At the DFT (r2SCAN) level, monoclinic EuCu2Al [C2/m, no. 12] shows a density of states within about 0.4 eV of the Fermi level of 1.527 states/eV per atom, a spin polarisation near the Fermi level of 71.86 % and a largest spin moment on one atom of 6.828 μB.
At the PET-OMAD-S (machine-learned potential) level, a (100)-oriented surface of tetragonal Mg5LaY2 [I4/mmm, no. 139] (5.3 Å film) shows a surface energy of 0.78 J/m2.
According to hybrid DFT (HSE06), a (100)-oriented surface of tetragonal BeZn3S4 [I-42m, no. 121] (5.2 Å film) has a surface energy of 1.36 J/m2.
According to hybrid DFT (HSE06), hexagonal La2Ni2GeSi [P-6m2, no. 187] has a theoretical band gap of 0.00 eV.
According to DFT (r2SCAN), Co_Si in eulytite (bismuth orthosilicate) (1 in 6) has a lattice constant a of 10.35 Å, a mean distance from the doped site to its 4 nearest neighbours of 1.777 Å and a change in volume per atom of 1.266 %.
According to DFT-PBEsol, Cr_Mn in rhombohedral Na2PbMnCl6 [R3, no. 146] (1 in 4) has a net spin moment of the cell of 19 μB and a largest spin moment on one atom of 4.418 μB.
At the DFT (r2SCAN) level, Ga_Zr in scheelite-type zirconium orthogermanate (1 in 8) shows a net spin moment of the cell of 1 μB and a largest spin moment on one atom of 0.075 μB.
According to SOGGA11, neutral H_i in tetragonal Ca2MnNi4As3 [P-4m2, no. 115] (30-atom cell) (remark: not the ground state) has a density of states within about 0.4 eV of the Fermi level of 0.687 states/eV per atom, a spin polarisation near the Fermi level of 5.31 %, a net spin moment of the cell of 10.71 μB and a largest spin moment on one atom of 3.365 μB.
At the MS1 level, a vanadium-on-Hf substitution (site 2 of 3) in trigonal Hf3ZrS5Se3 [P3m1, no. 156] (1 in 9) shows a net spin moment of the cell of 1.035 μB and a largest spin moment on one atom of 1.235 μB.
According to hybrid DFT (HSE06), neutral O_i in rhombohedral Pd3SbO8 [R-3m, no. 166] (24-atom cell, from the pure elements) (remark: doubtful: it includes the strain energy of another functional's geometry) has a defect formation energy of 1.48 eV.
According to r²SCAN+rVV10, V substituting for W (next to 6 Se) in W3MoSe3Te5 [P3m1] (1 in 9) has a substitution energy of -0.58 eV.
According to hybrid DFT (HSE06), Fe substituting for Pt in a sheet of PtS2 (25% Fe) (remark: doubtful: the cells may be in different spin or electronic states, so their differences needn't come from the stated change) has a theoretical widest gap near the Fermi level of 0.295 eV and a theoretical gap between filled and empty levels of 0.000 eV.
At the DFT-PBEsol level, a (100)-oriented surface of tetragonal Mn3Co [I4/mmm, no. 139] (8.7 Å film) (remark: doubtful) shows a density of states within about 0.2 eV of the Fermi level of 1.166 states/eV per atom, a spin polarisation near the Fermi level of -0.92 % and a largest spin moment on one atom of 3.014 μB.
At the vdW-DF3-opt1 level, a 2D sheet of trigonal GaAlSeS [P3m1, no. 156] (2 layers) (remark: doubtful) shows an ionization energy of 5.03 eV.
At the HISS level, Cd_Zn in orthorhombic YInZnS3 [Cmcm, no. 63] (1 in 6) shows a theoretical widest gap near the Fermi level of 2.785 eV and a theoretical gap between filled and empty levels of 2.785 eV.
According to DFT-PBEsol, KNi2Te2 [Fmmm] has a volume of 23.0 Å³/atom.
According to DFT (r2SCAN), a neutral Y vacancy in Y2Rh3Si [R-3m] (24-atom cell) has a density of states within about 0.4 eV of the Fermi level of 0.509 states/eV per atom.
At the GFN1-xTB (tight binding) level, neutral Si_Ge (site 1 of 3) in monoclinic Ge3Si [P2_1/m, no. 11] (under +2% of biaxial strain in the (001) plane ({10-10} on the underlying hexagonal axes), 32-atom cell) shows a theoretical gap between filled and empty levels of 0.000 eV.
At the hybrid DFT (HSE06) level, tetragonal Ni9Si2Sb [P4/mmm, no. 123] shows a bulk modulus of 216 GPa.
According to DFT-PBEsol, the (001) surface of MoRh2 [Pnma] (8.2 Å film) has a surface energy of 3.20 J/m2.
According to r²SCAN+D3(BJ)-ATM, tetragonal Hf2CN [I4_1/amd, no. 141] has a density of states within about 0.2 eV of the Fermi level of 0.198 states/eV per atom.
According to vdW-DF, Zn substituting for Au in AuF2 [Cmce] (1 in 8) has a density of states within about 0.4 eV of the Fermi level of 0.484 states/eV per atom.
At the SOGGA level, a (110)-oriented surface of orthorhombic Hf2ZrCoCu2Al3 [Amm2, no. 38] (7.5 Å film) shows a theoretical band gap of 0.00 eV.
According to r²SCAN+D4, tetragonal Cd2SSe [I-42d, no. 122] has a theoretical smallest direct gap of 1.286 eV.
According to BLYP, neutral Va_Na (site 1 of 2) in rhombohedral Na2CdMnCl6 [R3, no. 146] (30-atom cell) has a net spin moment of the cell of 14 μB and a largest spin moment on one atom of 4.436 μB.
According to DFT (r2SCAN), C_O (next to 3 Al) in orthorhombic magnesium aluminum oxide (MgAl2O4) [Cmcm, no. 63] (4.17% C) has a theoretical gap between filled and empty levels of 1.438 eV.
At the PET-OMAD-S (machine-learned potential) level, Mg substituting for Ag in AgCu8 [I4/mmm] (1 in 5) shows a substitution energy of -0.63 eV.
At the optPBE-vdW level, a (001)-oriented surface of tetragonal IrPt [I4_1/amd, no. 141] (7.8 Å film) (remark: doubtful) shows a density of states within about 0.2 eV of the Fermi level of 1.306 states/eV per atom.
According to hybrid DFT (HSE06), neutral Mo_i in hexagonal ZrMoN2 [P-6m2, no. 187] (32-atom cell, from the pure elements) (remark: doubtful: it includes the strain energy of another functional's geometry) has a defect formation energy of 3.80 eV.
At the rev-vdW-DF2 level, a neutral Hf vacancy (site 4 of 4) in Hf4PtSe6Te4 [P3m1] (45-atom cell, from the pure elements) (remark: doubtful: it includes the strain energy of another functional's geometry) shows a defect formation energy of 4.74 eV.
According to hybrid DFT (HSE06), a (010)-oriented surface of monoclinic In2AlP3 [Cm, no. 8] (6.1 Å film) has a theoretical band gap of 1.16 eV.
According to optB88-vdW, a (11-20)-oriented surface of hexagonal HfZrN2 [P-6m2, no. 187] (9.4 Å film) has a work function of 3.93 eV.